Relaxed structures from a DFT study of Al substituting for Si at the coherent interface of C54 TiSi2(001) with O-terminated α-quartz SiO2(0001)

They can include metastable forms and reference structures, such as a clean host or a free molecule. Learned potentials proposed many of the starting structures, and made any amorphous part.

A slab (AlO36Si52Ti19, net moment 0.5 μB), relaxed in r2SCAN with the first 18 atoms held:
108
Lattice="7.1153 4.1324 0 -7.1577 4.1324 0 0 0 37.04" pbc="T T F"
Si -4.676 4.954 15.169
Si 0.068 4.98 15.175
Si 4.831 4.99 15.181
O -5.15 3.595 15.866
O -0.385 3.609 15.864
O 4.371 3.619 15.863
O 2.377 1.972 16.343
O -2.396 1.996 16.363
O -0.05 6.122 16.351
Ti -0.74 3.095 17.642
Ti 4.021 3.1 17.641
Ti 1.616 7.224 17.646
Si -3.191 1.908 17.869
Si 1.578 1.91 17.852
Si -0.834 6.043 17.862
Si -0.539 0.388 18.054
Si -2.941 4.523 18.057
Si 1.821 4.516 18.051
O -0.46 1.629 6.484
O -2.864 5.771 6.49
O 1.91 5.767 6.484
O -0.681 2.889 7.469
O 4.079 2.898 7.477
O 1.688 7.028 7.468
Si -0.055 1.504 8.044
Si -2.456 5.642 8.049
Si 2.309 5.642 8.046
O 1.453 1.464 8.555
O -0.947 5.595 8.555
O 3.815 5.598 8.563
O -0.905 0.633 9.105
O -3.308 4.774 9.111
O 1.453 4.773 9.103
Si -4.786 4.985 9.723
Si -0.023 4.981 9.719
Si 4.736 4.979 9.725
O -5.322 3.573 10.29
O -0.553 3.565 10.283
O 4.198 3.567 10.293
O -2.347 1.848 10.997
O 2.394 1.858 10.994
O 0.001 5.983 10.992
Si -1.417 3.039 11.55
Si 3.328 3.042 11.556
Si 0.927 7.174 11.554
O 0.028 0.054 12.185
O -2.356 4.189 12.172
O 2.397 4.194 12.187
O -0.422 2.546 12.725
O 4.318 2.539 12.732
O 1.923 6.68 12.727
Si 0.103 1.162 13.361
Si -2.299 5.29 13.354
Si 2.457 5.301 13.364
O 1.61 1.321 13.904
O -0.797 5.473 13.904
O 3.959 5.485 13.915
O -0.771 0.734 14.649
O -3.165 4.827 14.637
O 1.583 4.858 14.648
Ti -4.345 5.244 20.007
Ti 0.414 5.242 20.005
Ti 5.174 5.244 20.01
Si -4.337 2.508 20.061
Si 0.425 2.508 20.055
Si -1.964 3.816 20.089
Si 2.795 3.817 20.086
Si -1.979 6.64 20.062
Si 0.396 7.951 20.088
Ti 0.431 1.114 22.203
Si -1.909 2.489 22.207
Si 2.846 2.486 22.197
Si -4.369 3.852 22.177
Si 0.38 3.85 22.182
Si 5.143 3.852 22.184
Ti -1.962 5.239 22.207
Ti 2.794 5.238 22.201
Si 0.441 6.618 22.198
Ti -3.156 3.173 24.325
Ti 1.612 3.164 24.317
Si -5.5 4.574 24.313
Si -0.733 4.561 24.345
Si 4.03 4.581 24.333
Si -3.192 5.907 24.334
Si 1.56 5.897 24.324
Ti -0.789 7.303 24.321
Si -0.801 1.777 24.359
Si 1.625 4.532 26.449
Ti 1.598 7.307 26.419
Si -0.693 0.42 26.492
Si -3.158 1.826 26.475
Si 1.615 1.771 26.476
Ti -0.76 3.181 26.518
Ti 4.016 3.172 26.463
Si -3.124 4.554 26.483
Si -0.79 5.947 26.501
Si 2.842 3.987 28.519
Ti -1.996 1.195 28.624
Si 0.423 2.111 28.599
Ti 0.42 5.038 28.628
Si 2.658 6.521 28.559
Si -1.867 6.634 28.614
Si -1.946 4.176 28.667
Ti -4.281 5.298 28.668
Al 0.328 7.854 28.738
Si 1.698 3.145 30.327
Si -3.243 3.169 30.355
Ti -0.77 3.05 30.586

A slab (AlO36Si52Ti19, net moment 0.7 μB), relaxed in r2SCAN with the first 18 atoms held:
108
Lattice="7.1153 4.1324 0 -7.1577 4.1324 0 0 0 37.04" pbc="T T F"
Si -4.676 4.954 15.169
Si 0.068 4.98 15.175
Si 4.831 4.99 15.181
O -5.15 3.595 15.866
O -0.385 3.609 15.864
O 4.371 3.619 15.863
O 2.377 1.972 16.343
O -2.396 1.996 16.363
O -0.05 6.122 16.351
Ti -0.74 3.095 17.642
Ti 4.021 3.1 17.641
Ti 1.616 7.224 17.646
Si -3.191 1.908 17.869
Si 1.578 1.91 17.852
Si -0.834 6.043 17.862
Si -0.539 0.388 18.054
Si -2.941 4.523 18.057
Si 1.821 4.516 18.051
O -0.458 1.633 6.483
O -2.862 5.764 6.487
O 1.907 5.767 6.482
O -0.681 2.892 7.47
O 4.079 2.894 7.47
O 1.686 7.028 7.466
Si -0.055 1.505 8.043
Si -2.456 5.64 8.046
Si 2.308 5.641 8.043
O 1.453 1.464 8.554
O -0.947 5.595 8.554
O 3.814 5.597 8.557
O -0.906 0.632 9.101
O -3.308 4.773 9.108
O 1.453 4.773 9.101
Si -4.786 4.984 9.722
Si -0.023 4.981 9.717
Si 4.735 4.978 9.721
O -5.322 3.572 10.289
O -0.553 3.565 10.281
O 4.197 3.567 10.29
O -2.348 1.849 10.992
O 2.396 1.857 10.992
O 0.001 5.983 10.99
Si -1.417 3.038 11.547
Si 3.329 3.041 11.555
Si 0.927 7.173 11.552
O 0.028 0.052 12.185
O -2.356 4.188 12.171
O 2.398 4.192 12.187
O -0.422 2.544 12.722
O 4.32 2.538 12.729
O 1.924 6.678 12.725
Si 0.103 1.161 13.359
Si -2.298 5.289 13.353
Si 2.458 5.3 13.363
O 1.61 1.32 13.903
O -0.797 5.471 13.903
O 3.959 5.484 13.914
O -0.771 0.734 14.649
O -3.165 4.828 14.636
O 1.583 4.859 14.647
Ti -4.343 5.247 20.009
Ti 0.416 5.244 20.003
Ti 5.174 5.245 20.008
Si -4.335 2.51 20.064
Si 0.424 2.508 20.053
Si -1.962 3.819 20.087
Si 2.794 3.819 20.09
Si -1.977 6.644 20.061
Si 0.397 7.951 20.085
Ti 0.442 1.111 22.198
Si -1.911 2.489 22.199
Si 2.85 2.49 22.209
Si 0.391 3.849 22.173
Si -4.374 3.851 22.183
Si 5.14 3.856 22.183
Ti -1.968 5.244 22.205
Ti 2.792 5.241 22.208
Si 0.445 6.622 22.195
Si -0.802 1.752 24.317
Ti -3.15 3.178 24.325
Ti 1.604 3.17 24.328
Si -5.501 4.567 24.336
Si -0.74 4.561 24.311
Si 1.569 5.919 24.338
Ti -0.787 7.295 24.317
Si 4.02 4.579 24.351
Si -3.192 5.907 24.351
Ti -0.801 3.18 26.424
Si 6.428 4.529 26.438
Si -0.796 5.887 26.447
Si 1.621 1.785 26.472
Ti 4.001 3.169 26.499
Si -3.172 4.535 26.522
Si 1.624 4.582 26.475
Si 3.908 5.939 26.479
Ti 1.589 7.307 26.492
Si 0.364 2.438 28.45
Ti -1.88 1.091 28.525
Si -1.999 3.934 28.589
Si 2.762 3.992 28.564
Ti 0.368 5.123 28.648
Si -1.806 6.547 28.559
Ti -4.358 5.378 28.683
Al 2.789 6.582 28.831
Si 0.441 7.891 28.765
Si 1.572 3.12 30.355
Si -2.524 2.676 30.525
Ti -0.207 1.35 30.561

A slab (AlO36Si52Ti19, net moment 0.8 μB), relaxed in r2SCAN with the first 18 atoms held:
108
Lattice="7.1153 4.1324 0 -7.1577 4.1324 0 0 0 37.04" pbc="T T F"
Si -4.676 4.954 15.169
Si 0.068 4.98 15.175
Si 4.831 4.99 15.181
O -5.15 3.595 15.866
O -0.385 3.609 15.864
O 4.371 3.619 15.863
O 2.377 1.972 16.343
O -2.396 1.996 16.363
O -0.05 6.122 16.351
Ti -0.74 3.095 17.642
Ti 4.021 3.1 17.641
Ti 1.616 7.224 17.646
Si -3.191 1.908 17.869
Si 1.578 1.91 17.852
Si -0.834 6.043 17.862
Si -0.539 0.388 18.054
Si -2.941 4.523 18.057
Si 1.821 4.516 18.051
O -0.459 1.626 6.483
O -2.864 5.767 6.489
O 1.909 5.767 6.483
O -0.681 2.887 7.466
O 4.08 2.896 7.474
O 1.685 7.027 7.469
Si -0.055 1.503 8.043
Si -2.457 5.64 8.047
Si 2.308 5.64 8.044
O 1.452 1.463 8.555
O -0.947 5.592 8.553
O 3.814 5.597 8.561
O -0.906 0.631 9.104
O -3.309 4.773 9.11
O 1.453 4.771 9.102
Si -4.786 4.984 9.723
Si -0.023 4.979 9.718
Si 4.735 4.978 9.723
O -5.322 3.572 10.29
O -0.553 3.564 10.282
O 4.197 3.567 10.291
O -2.348 1.847 10.995
O 2.395 1.856 10.993
O 0.001 5.982 10.99
Si -1.417 3.037 11.549
Si 3.329 3.041 11.555
Si 0.927 7.172 11.553
O 0.028 0.052 12.185
O -2.356 4.188 12.172
O 2.397 4.192 12.188
O -0.422 2.544 12.724
O 4.319 2.538 12.73
O 1.922 6.678 12.727
Si 0.103 1.161 13.36
Si -2.298 5.289 13.354
Si 2.457 5.3 13.364
O 1.61 1.32 13.903
O -0.797 5.472 13.904
O 3.959 5.484 13.914
O -0.771 0.733 14.649
O -3.165 4.827 14.637
O 1.583 4.858 14.648
Ti -4.344 5.246 20.008
Ti 0.415 5.244 20.004
Ti 5.174 5.245 20.007
Si -4.335 2.509 20.062
Si 0.425 2.507 20.054
Si -1.962 3.819 20.087
Si 2.795 3.82 20.09
Si -1.977 6.642 20.06
Si 0.396 7.95 20.085
Ti 0.442 1.107 22.199
Si -1.912 2.487 22.196
Si 2.845 2.492 22.205
Si 0.392 3.849 22.174
Si -4.375 3.85 22.181
Si 5.144 3.855 22.179
Ti -1.969 5.245 22.205
Ti 2.793 5.242 22.209
Si 0.449 6.62 22.198
Si -0.798 1.753 24.312
Ti -3.146 3.182 24.32
Ti 1.604 3.164 24.331
Si -5.493 4.568 24.341
Si -0.734 4.571 24.306
Si 4.021 4.569 24.335
Si -3.199 5.914 24.348
Si 1.568 5.919 24.345
Ti -0.786 7.3 24.318
Si -0.689 0.405 26.447
Ti -0.791 3.182 26.405
Si 3.931 5.932 26.441
Si 1.637 1.784 26.498
Ti 4.011 3.179 26.505
Si -3.139 4.566 26.503
Si 1.626 4.552 26.472
Si -0.802 5.896 26.451
Ti 1.599 7.306 26.52
Ti -1.901 1.151 28.509
Si 0.354 2.488 28.459
Si -1.975 3.898 28.575
Si 2.796 3.975 28.6
Ti 0.419 5.184 28.64
Si -1.805 6.568 28.581
Ti -4.372 5.233 28.705
Si 2.82 6.568 28.653
Si 0.353 7.956 28.714
Si 1.573 3.128 30.372
Ti -0.237 1.354 30.537
Al -2.821 2.697 30.637

A slab (AlO36Si52Ti19, net moment 0.7 μB), relaxed in r2SCAN with the first 18 atoms held:
108
Lattice="7.1153 4.1324 0 -7.1577 4.1324 0 0 0 37.04" pbc="T T F"
Si -4.676 4.954 15.169
Si 0.068 4.98 15.175
Si 4.831 4.99 15.181
O -5.15 3.595 15.866
O -0.385 3.609 15.864
O 4.371 3.619 15.863
O 2.377 1.972 16.343
O -2.396 1.996 16.363
O -0.05 6.122 16.351
Ti -0.74 3.095 17.642
Ti 4.021 3.1 17.641
Ti 1.616 7.224 17.646
Si -3.191 1.908 17.869
Si 1.578 1.91 17.852
Si -0.834 6.043 17.862
Si -0.539 0.388 18.054
Si -2.941 4.523 18.057
Si 1.821 4.516 18.051
O -0.46 1.627 6.485
O -2.863 5.768 6.491
O 1.909 5.77 6.486
O -0.68 2.889 7.468
O 4.08 2.896 7.475
O 1.686 7.029 7.471
Si -0.055 1.504 8.045
Si -2.456 5.641 8.05
Si 2.308 5.642 8.047
O 1.453 1.465 8.557
O -0.947 5.594 8.556
O 3.814 5.598 8.563
O -0.905 0.633 9.106
O -3.308 4.774 9.112
O 1.453 4.773 9.104
Si -4.786 4.985 9.725
Si -0.023 4.981 9.72
Si 4.736 4.979 9.725
O -5.322 3.572 10.292
O -0.553 3.565 10.284
O 4.198 3.567 10.293
O -2.348 1.848 10.998
O 2.395 1.858 10.995
O 0.001 5.983 10.993
Si -1.418 3.039 11.55
Si 3.328 3.042 11.557
Si 0.927 7.174 11.555
O 0.027 0.054 12.185
O -2.356 4.19 12.172
O 2.397 4.194 12.188
O -0.422 2.546 12.726
O 4.318 2.539 12.733
O 1.922 6.68 12.729
Si 0.103 1.162 13.361
Si -2.299 5.29 13.355
Si 2.457 5.301 13.364
O 1.61 1.321 13.904
O -0.797 5.472 13.904
O 3.959 5.485 13.915
O -0.771 0.734 14.65
O -3.164 4.827 14.638
O 1.584 4.858 14.649
Ti -4.343 5.244 20.008
Ti 0.413 5.244 20.003
Ti 5.173 5.244 20.009
Si -4.335 2.507 20.063
Si 0.424 2.506 20.054
Si -1.962 3.817 20.087
Si 2.794 3.819 20.091
Si -1.978 6.642 20.059
Si 0.396 7.95 20.085
Ti 0.443 1.104 22.199
Si -1.914 2.487 22.198
Si 2.851 2.488 22.207
Si -4.376 3.847 22.186
Si 0.394 3.848 22.168
Si 5.141 3.854 22.184
Ti -1.97 5.246 22.203
Ti 2.792 5.242 22.211
Si 0.446 6.621 22.198
Si -0.794 1.751 24.306
Ti -3.144 3.184 24.328
Ti 1.603 3.163 24.322
Si -5.493 4.558 24.349
Si -0.736 4.576 24.295
Si 4.013 4.565 24.34
Ti -0.79 7.292 24.322
Si -3.201 5.894 24.362
Si 1.569 5.933 24.354
Si -0.669 0.413 26.436
Ti -0.784 3.183 26.376
Si 1.634 4.553 26.44
Si -3.144 1.825 26.459
Si 1.627 1.793 26.482
Ti 4.024 3.175 26.497
Si -3.124 4.561 26.539
Si -0.795 5.866 26.459
Ti 1.604 7.309 26.565
Si 0.334 2.525 28.435
Ti 5.2 5.197 28.501
Si 2.776 3.95 28.552
Ti 0.523 5.252 28.613
Si -1.77 6.534 28.585
Ti -4.43 5.31 28.7
Si 2.9 6.5 28.67
Al -1.904 3.933 28.752
Si 0.308 8.014 28.76
Si 1.564 3.161 30.354
Ti -0.373 1.536 30.55
Si -2.826 2.516 30.561

A slab (AlO36Si52Ti19, net moment 0.9 μB), relaxed in r2SCAN with the first 18 atoms held:
108
Lattice="7.1153 4.1324 0 -7.1577 4.1324 0 0 0 37.04" pbc="T T F"
Si -4.676 4.954 15.169
Si 0.068 4.98 15.175
Si 4.831 4.99 15.181
O -5.15 3.595 15.866
O -0.385 3.609 15.864
O 4.371 3.619 15.863
O 2.377 1.972 16.343
O -2.396 1.996 16.363
O -0.05 6.122 16.351
Ti -0.74 3.095 17.642
Ti 4.021 3.1 17.641
Ti 1.616 7.224 17.646
Si -3.191 1.908 17.869
Si 1.578 1.91 17.852
Si -0.834 6.043 17.862
Si -0.539 0.388 18.054
Si -2.941 4.523 18.057
Si 1.821 4.516 18.051
O -0.457 1.626 6.483
O -2.864 5.767 6.489
O 1.909 5.772 6.485
O -0.68 2.887 7.466
O 4.08 2.896 7.474
O 1.687 7.03 7.472
Si -0.054 1.503 8.043
Si -2.456 5.641 8.048
Si 2.309 5.643 8.046
O 1.453 1.465 8.556
O -0.946 5.593 8.553
O 3.815 5.597 8.561
O -0.905 0.632 9.104
O -3.307 4.774 9.111
O 1.454 4.773 9.103
Si -4.785 4.985 9.724
Si -0.023 4.981 9.718
Si 4.737 4.978 9.724
O -5.321 3.573 10.291
O -0.553 3.565 10.283
O 4.199 3.567 10.293
O -2.347 1.848 10.996
O 2.396 1.858 10.994
O 0.001 5.984 10.99
Si -1.417 3.039 11.549
Si 3.329 3.042 11.556
Si 0.927 7.174 11.553
O 0.028 0.053 12.185
O -2.356 4.189 12.172
O 2.398 4.194 12.187
O -0.422 2.546 12.725
O 4.319 2.539 12.732
O 1.922 6.679 12.728
Si 0.103 1.162 13.36
Si -2.298 5.29 13.354
Si 2.457 5.301 13.364
O 1.61 1.321 13.904
O -0.797 5.472 13.904
O 3.959 5.485 13.915
O -0.771 0.734 14.649
O -3.164 4.827 14.637
O 1.583 4.858 14.648
Ti -4.343 5.245 20.008
Ti 0.416 5.243 20.006
Ti 5.174 5.244 20.006
Si -4.335 2.51 20.063
Si 0.426 2.507 20.055
Si -1.96 3.818 20.085
Si 2.796 3.82 20.09
Si -1.978 6.642 20.059
Si 0.396 7.949 20.086
Ti 0.447 1.106 22.201
Si -1.909 2.487 22.194
Si 2.849 2.49 22.206
Si 0.398 3.847 22.179
Si -4.373 3.851 22.185
Si 5.151 3.855 22.175
Ti -1.961 5.24 22.202
Ti 2.796 5.245 22.207
Si 0.457 6.618 22.203
Si -0.788 1.766 24.311
Ti -3.141 3.181 24.321
Ti 1.616 3.162 24.338
Si -0.725 4.571 24.313
Si 4.021 4.57 24.318
Si -3.191 5.902 24.337
Ti -0.788 7.298 24.314
Si -5.492 4.57 24.354
Si 1.569 5.906 24.362
Si -0.669 0.417 26.421
Ti -0.771 3.179 26.423
Ti 4.042 3.176 26.437
Si -0.798 5.905 26.448
Si 3.941 5.915 26.447
Si 1.68 1.808 26.544
Ti -5.499 3.179 26.531
Si 1.672 4.534 26.502
Si -3.128 4.565 26.508
Ti -1.84 1.224 28.488
Si 0.412 2.545 28.509
Si -1.903 4.028 28.556
Ti 0.429 5.255 28.619
Si 2.829 6.458 28.627
Si -1.844 6.663 28.579
Al 2.887 3.873 28.747
Si 0.327 7.979 28.694
Ti -4.367 5.117 28.752
Si -2.793 2.858 30.377
Ti -0.375 1.336 30.539
Si 1.514 2.985 30.511
